Within PBEsol ΔSCF on r2SCAN+rVV10 geometries, a surface Ru atom (bonded to 6 Al and 4 Ru, and to Cl of the adsorbate; 0.1 Å above the adsorbate-free surface's top heavy atom; one of 4 alike) beside intact adsorbed WCl6 on bare RuAl (110) substrate (coverage 1.00 per nm²) (remark: its lab check passed, but had no case like this; at best metastable, as a reacted form is lower) is found to have a Ru 3d5/2 binding energy shift relative to the substrate peak of -0.06 eV.